Computed values

compound  case  functional  remark  elastic constant C$_{44}$ [GPa]  elastic constant C$_{55}$ [GPa]  elastic constant C$_{66}$ [GPa]
Ta- and N-doped o-Hf$_{0.5}$Zr$_{0.5}$O$_{2}$ (Pca2₁), Ta on 6.25% of cation sites and N on 3.12% of anion sites  fully relaxed, one Hf$_{15}$Zr$_{15}$Ta$_{2}$O$_{62}$N$_{2}$ special quasirandom structure (SQS), single-domain, x_1 along the long axis and x_3 along P, with P referenced to fluorite  r2SCAN+rVV10  not checked against measurements  92  94  133